Task: estimate the r2SCAN result for an O atom (bonded to 1 In and 2 Ga; to 2 In and 2 Ga without the defect; 2.40 Å from the defect) at an O vacancy holding two H (charge +2; as one H on metal and a hydroxyl; the missing O was bonded to 1 In and 2 Ga; nearest metals Ga at 1.9 Å, Ga at 2.1 Å, In at 2.3 Å, Zn at 2.9 Å and Zn at 3.1 Å) in amorphous InGaZnO4 (remark: not checked against measurements; a learned potential made the glass; includes a lasting rearrangement of the glass; without the cell's charged background, about 0.2 eV higher per unit of positive charge; with the core hole its sign may differ).
Answer: ΔEB(O 1s, initial state) with respect to the pristine-film O average 0.53 eV and initial-state O 1s core-level binding energy shift relative to the same atom in the defect-free structure 0.55 eV